Simulation summary

1. clean RuAl(110), surface Ru atom (bonded to 6 Al and 4 Ru, and to Si and Cl of the adsorbate; 0.2 Å above the adsorbate-free surface's top heavy atom; one of 2 alike) beside reacted SiMe2Cl2 (split into C2H6Si (on Ru) and 2 × Cl (on Al and Ru)), coverage 1.00 per nm²: RPBE ΔSCF on r2SCAN+rVV10 geometries (remark: its lab check passed, but had no case like this; other products may be lower) Ru 3d5/2 BE shift from the substrate signal 0.27 eV